Calculated properties

1. a-InGaZnO4 cooled at a rate of 270 × 10¹² K/s, O atom (neighbours Zn at 1.98 Å (which has 5 O), In at 2.05 Å (4 O), In at 2.13 Å (5 O); 2.74 Å from the defect) at interstitial H (charge -1; as H on metal; nearest metals Zn at 1.7 Å, In at 1.9 Å, Ga at 2.9 Å, In at 3.1 Å and Ga at 3.5 Å): r2SCAN meta-GGA (remark: not checked against measurements; a learned potential made the glass; usually not the lowest form at this charge; includes a lasting rearrangement of the glass; without the cell's charged background, about 0.2 eV higher per unit of positive charge; with the core hole its sign may differ) O 1s BE shift (initial state only) vs. mean O BE of the defect-free film -0.84 eV, initial-state chemical shift of the O 1s XPS binding energy from the same atom's defect-free value -0.49 eV